According to r2SCAN, triclinic KMoO<sub>2</sub> (potassium molybdenum oxide) (#2) has a density of 5.32 g cm⁻³, an energy relative to competing phases of 247 meV atom⁻¹ and a cohesive energy E<sub>c</sub> of 4.79 eV per atom.